DFT results

Calculations on an ordered monolayer of the sulfonic acid C18H38O3S (R-SO3H → RSO3* + H*, R = octadecyl, H* on a surface anion) on uncovered (110) surface of SnO2 with the rutile structure (packing density 4.66 molecules/nm², 2 per supercell) with rev-vdW-DF2 (remark: sensitive to the slab's thickness; not every molecule is bonded to the surface) yield a number of gauche bonds in the tails of 0 per cell, a mean number of bonds to the surface of 1 per molecule and a mean bond length from the molecule's O to the surface's Sn of 2.16 Å. Calculations on Hf–N bond cleavage in Hf(OH)3-NHHf(OH)3 (a cluster model of an oxidized hafnium nitride surface) by H3PO4 in aqueous solution (pathway with the entering group first bound to the metal, at 1 M etchant with 3 more explicit waters) with ωB97M-V/SMD//B3LYP-D4 (remark: this method missed its lab check; another path, with a much lower barrier, may be taken instead; rough, as its top isn't a saddle; the metal has fewer neighbors than in many solids, so may react far more easily than its film; the metal may hold too few waters; ωB97M-V's barriers on metals are below measured ones; forms with a further bridge, which can be much lower, were left out) yield a log10 of the Eyring rate per bond in s⁻¹ (25 °C, 1 mol/L of etchant) of 2.0. With PBEsol ΔSCF on r2SCAN+rVV10 geometries, we obtain for a C atom (bonded to 3 H and C; 2.6 Å above the adsorbate-free surface's top heavy atom) of intact adsorbed Zr(NEtMe)4 on amorphous Al2O3 with 7.2 OH per nm² (coverage 0.45 per nm²) (remark: not checked against measurements; one small patch, and a learned potential made the glass; the surface is metastable, as it has a lower form; at best metastable, as a reacted form is lower; a bond of the surface opens) a core-level C 1s binding-energy shift (relative to C bonded to 3 H and C in gaseous Zr(NEtMe)4) of -0.39 eV. Calculations on an O atom (in C2H5O; bonded to C, and to Hf of the surface; accepting an H bond from O) of reacted EtOH (split into C2H5O (on Hf) and H (on O)) on clean amorphous HfO2 surface (coverage = 0.84/nm2) with r2SCAN ΔSCF on r2SCAN+rVV10 geometries (remark: not checked against measurements; one small patch, and a learned potential made the glass; other products may be lower) yield a core-level O 1s binding-energy shift (relative to O bonded to H and C in gaseous EtOH) of -2.37 eV, an initial-state part of the O 1s shift (relative to O bonded to H and C in gaseous EtOH) of 0.24 eV and a final-state (screening) part of the O 1s shift (relative to O bonded to H and C in gaseous EtOH) of -2.61 eV. With ωB97X-D3(BJ), we obtain for the saddle point for the gas-phase SiH2I2 + SiH2Cl2 → SiHCl2SiHI2 + H2 silylation reaction (singlet-state reaction) a magnitude of the imaginary frequency of 1257 cm-1, a H-Si distance (additional bond between the two reactants) of 1.61 Å, a H-Si Mayer bond order (additional bond between the two reactants) of 0.36 and a total Hirshfeld charge on the first reactant's atoms of -0.04 e. Calculations on the band of the Si-O stretch of OH bonded to Si (the higher in wavenumber of 2 such; 3 modes per cell) on a-Si2N2O surface (1.7 NH2 nm⁻², 3.4 OH nm⁻², 3.4 NH nm⁻²) (1.2 nm² surface cell) with rev-vdW-DF2 (remark: one small patch, and a learned potential made the glass) yield a mean length of the stretching bonds of 1.640 Å. With PBEsol, we obtain for a single Co adatom on Al(111) with Ag in a quarter of its top layer (remark: not checked against measurements; the adatom is metastable, as it's lower once it enters or rearranges the surface; functionals disagree on its spin; the added element's arrangement is assumed) a hopping diffusion barrier in the easiest direction of 0.705 eV and a barrier for exchange with a surface atom of 0.381 eV. With ωB97M-V/SMD//B3LYP-D4, we obtain for Si–O bond cleavage in Si(OSiH3)(OH)2-OSiH3 (a cluster model of SiO2) by OH⁻ in aqueous solution (microsolvated by 2 extra waters, 1 mol/L etchant, associative route) (remark: this method missed its lab check) a Gibbs energy barrier at 25 °C (largest rise from the reactants or any minimum reached first) of 53.5 kJ/mol, a log10 of the Eyring rate per bond in s⁻¹ (25 °C, 1 mol/L of etchant) of 3.4 and a log10 of the second-order Eyring rate constant per bond in L mol⁻¹ s⁻¹ (25 °C, dilute limit) of 8.1.